Computed values

Ru (P63/mmc), cleavage through a sheet of As on Ru sites in the (0001) plane, 3.95 As per nm² or 1 per 4 primitive cells of the plane, neutral cell, cut between atomic planes 2.13 Å apart by DFT-r2SCAN (remark: not checked against measurements; r2SCAN probably overstates the clean faces' magnetism) => change in the rigid work of separation per As atom (from the pure crystal's) -2.13 eV, peak traction (in rigid separation) 31.8 GPa, relative change in the peak traction (from the pure crystal's) -19.8 %
Si (Fd-3m), (111) cleavage with As replacing Si atoms at the fracture plane, 3.9 As atoms/nm² (1 per 2 primitive surface cells), charge-neutral supercell, cleaved between atomic layers 2.36 Å apart by r²SCAN+rVV10 on r²SCAN geometries (remark: not checked against measurements) => change in the rigid work of separation per As atom (from the pure crystal's) -1.73 eV, peak traction (in rigid separation, estimated at r2SCAN's peak opening) 16.2 GPa, relative change in the peak traction (from the pure crystal's, estimated at r2SCAN's peak opening) -28.8 %